Calculated properties

amorphous oxide with a metal composition of In:Ga:Zn = 2:1:1, In atom (neighbours O at 2.04, 2.14, 2.23 and 2.31 Å; H at 1.86 Å; nearest metal In at 3.13 Å; 1.86 Å from the defect) at an O vacancy holding two H (charge 0; as two H on metals; the missing O was bonded to 3 In and 1 Zn; nearest metals In at 2.0 Å, In at 2.2 Å, In at 2.3 Å, Zn at 3.1 Å and Ga at 3.6 Å) by HSE06 on r2SCAN geometries (remark: such values missed their lab check, which had only other elements; a learned potential made the glass) -> QCC C_Q for In-115 -351 MHz, η (EFG) 0.28